DFT results

We ran HSE06 hybrid DFT on N$_{\mathrm{C}}$-Si$_{\mathrm{C}}$ in 4H-SiC (4H polytype, charge 0, spin 1/2, on the hexagonal site of C and the quasi-cubic site of C, about Cs symmetry, nucleus: Si with 4 C at 1.88 Å, 4.92 Å from the atom with the most spin) (remark: this charge is never the stable one; the isotropic part lacks core polarization) and found that its ²⁹Si isotropic hf coupling (A$_{xx}$ + A$_{yy}$ + A$_{zz}$)/3 is -35.4 MHz and its anisotropic HF interaction constant b for ²⁹Si (defined by A∥ = a + 2b) is -0.03 MHz.
We ran DD-PBE0 on HSE06 geometries on Bi on Si's site in diamond cubic Si (Fd-3m) (charge 0, spin 1/2, about Td symmetry, nucleus: Si with 4 Si at 2.36 Å, 3.86 Å from the atom with the most spin, mean of 12 alike) (remark: the cell is far too small for this state; the isotropic part lacks core polarization) and found that its ²⁹Si isotropic hf coupling (A$_{xx}$ + A$_{yy}$ + A$_{zz}$)/3 is -0.13 MHz and its anisotropic HF interaction constant b for ²⁹Si (defined by A∥ = a + 2b) is -0.57 MHz.